DFT results

formula	symmetry	functional	remark	magnetization M [μB/atom]
Li2SnO3	C2/m	r2SCAN meta-GGA	-	0.00
PbBi2S4	Pnma, #62	r2SCAN+rVV10	-	0.00
Ac2SnCl2	P-3m1	r2SCAN+rVV10	-	0.00
Ba4Mo8N17	P312, #149	DFT (PBEsol)	-	0.00
Ba2InO3F	I4mm, #107	r2SCAN+rVV10	-	0.00
FeRhIr4	Pmmm, #47	r2SCAN meta-GGA	-	0.42
Pb2SnClF5	Cm	r2SCAN+rVV10	-	0.00
NaPd2	P6/mmm, #191	r2SCAN meta-GGA	-	0.00
LiBeSb	P63mc, #186	HSE06 hybrid DFT	-	0.00
MoBe4C3	R-3m, #166	r2SCAN meta-GGA	-	0.00
LiI	P63/mmc	r2SCAN+rVV10	-	0.00
BeAlB2	Cmcm	DFT-LDA	-	0.00
Cs2SnGeI6	Cm, #8	r2SCAN+rVV10	-	0.00
NaTh2Se4S2	Immm	r2SCAN+rVV10	-	0.00
HgTeF6	R3, #146	r2SCAN+D4	-	0.00
KAuCdPo2	I-4m2, #119	r2SCAN+rVV10	-	0.00
Ac3Rh2Au2	Cmmm, #65	r2SCAN meta-GGA	-	0.00
Ba2BiScO6	Fm-3m, #225	r2SCAN+rVV10	-	0.00
Tl3POS3	R3m, #160	r2SCAN+rVV10	-	0.00
ThCuPO	R-3m, #166	r2SCAN meta-GGA	-	0.00
LuPdGe	P-62m, #189	r2SCAN meta-GGA	-	0.00
Rb2KInF6	Fm-3m	HSE06 hybrid DFT	-	0.00
Ge4Se3I2	P-3m1, #164	r2SCAN+D4	-	0.00
BaZn2Al2	P4/nmm, #129	r2SCAN meta-GGA	-	0.00
La5Ru2Bi	I4/mcm, #140	DFT (PBEsol)	-	0.00
Zr7O9F10	Pbam	r2SCAN+rVV10	-	0.00
KNO	C2/m, #12	HSE06+D3	-	0.00
BaZrCl6	R-3, #148	DFT (PBEsol)	-	0.00
ScBeC	P4/nmm, #129	r2SCAN meta-GGA	-	0.00
Na2HgSn	P63/mmc, #194	r2SCAN meta-GGA	-	0.00
AuHgPb	F-43m	r2SCAN meta-GGA	-	0.00
Y3Mg3RuCl	P4/nmm, #129	r2SCAN+rVV10	the magnetic order is undecided	0.00